DFT results

| Compound | Space group | Theory | Remark | Result |
|---|---|---|---|---|
| La1 Y1 | P-6m2 | PBEsol | - | Debye temperature derived from elastic moduli 178.7 K |
| Mo1 Ru1 W1 | P4/nmm | PBEsol | - | resistivity–mean free path product in the basal plane 8.826 10⁻¹⁶ Ω m²; c-axis resistivity–mean free path product 19.23 10⁻¹⁶ Ω m²; polycrystalline Poisson's ratio ν (Hill average) 0.355; aggregate compressional wave velocity V<sub>P</sub> 5.366 km s⁻¹; shear sound speed (polycrystalline) 2.547 km s⁻¹; Debye temperature derived from elastic moduli 345.3 K |
| Na6 O1 Po2 | P-3m1 | LDA | - | calculated bandgap energy 0.58 eV |
| Ir1 Ni1 Ti1 Zn1 | I-4m2 | PBEsol | - | bulk elastic modulus 213 GPa |
| Bi1 Ir2 P2 Sb1 | P2<sub>1</sub> | r2SCAN | - | volume per atom 19.3 Å^3/atom |
| Pt1 Si2 | Fm-3m | PBEsol | - | density of electronic states g(E) within roughly 0.4 eV on either side of the Fermi level 0.314 states/eV per atom; highest phonon frequency at q = 0 for the cell used in the calculation 411.0 cm⁻¹ |
| Ge2 Si1 Sn3 | I-4m2 | r2SCAN | doubtful: the gap is so narrow that the bands may be crossed or inverted | calculated minimum direct energy gap 0.052 eV |
| K2TaSBr5 | I4mm | HSE06 | - | calculated minimum direct energy gap 2.689 eV |